Compound	System	Theory	Remark	Activation energy from the adsorbed state [eV]	ETS − E(separated reactants) [eV]
bare TiN(100)	reaction C5HF6O2* + H2 → Hhfac + H* at a full inhibitor layer of hexafluoroacetylacetone (enol) (bound by Hhfac → C5HO2F6* + ½ H2; 2.8 per nm²), 1.78 nm² cell	optB88-vdW//r2SCAN+rVV10	r2SCAN+rVV10 missed its lab check on layers' densities and losses; a higher saddle may lie on the way; an unconfirmed saddle; its electronic state is in doubt	1.61	1.41
hydroxylated m-HfO2(-111) (2.3 terminal OH/nm², 2.3 bridging OH/nm²)	reaction Ru(dmbd)(CO)3 → Ru(dmbd)(CO)2* + CO (Ru(dmbd)(CO)3 = tricarbonyl(2,3-dimethylbutadiene)ruthenium), lateral cell area: 1.31 nm²	rev-vdW-DF2//r2SCAN+rVV10	r2SCAN+rVV10 missed its lab check on barriers	1.52	0.72